formula	case	functional	remark	transition level above valence band of amorphous InGaZnO4 (+3/+2) [eV]
O vacancy with added N near the amorphous SiO2/amorphous InGaZnO4 interface (model 2)	2.3 Å into the amorphous InGaZnO4 from interface 1	DFT (r2SCAN)	one site in one model; one charge is only metastable; the glass itself may hold the carrier; includes a wider rearrangement of the stack; an unsure charge correction; the same calculation in HSE06 missed its lab check	-0.09
oxygen-vacancy–hydrogen complex near the interface of an amorphous Al2O3 film on amorphous InGaZnO4	6.6 Å into the amorphous InGaZnO4 from interface 2	HISS	one site in one model; one charge is only metastable; the glass itself may hold the carrier; the passivant doesn't stay bonded at the defect; includes a wider rearrangement of the stack; the same calculation in HSE06 missed its lab check	4.19